Simulation summary

Q: What does PBEsol on HSE06 geometries give for Al on Ge's site next to F on O's site in α-quartz GeO2 (P3121) (charge -1, spin 1/2, about C1 symmetry, nucleus: O with 2 Ge at 1.73 to 1.79 Å, 1.79 Å from the atom with the most spin, the lower in isotropic coupling's size of 2 such) (remark: this charge is never the stable one)?
A: The isotropic ¹⁷O HFCC is -59.0 MHz, the axial component of the ¹⁷O hyperfine tensor, (A∥ − A_iso)/2 is -13.9 MHz, the ¹⁷O NQCC is -6.98 MHz and the Voronoi spin population of the atom is 0.088 electrons.

Q: What does rev-vdW-DF2 give for the reaction Co(tmeda)(C2H4)* → Co(tmeda)* + C2H4* on Co(0001) (tmeda: tetramethylethylenediamine) (remark: this method puts whole depositions too far uphill)?
A: The energy change of the surface reaction, each species adsorbed on its own is -0.52 eV.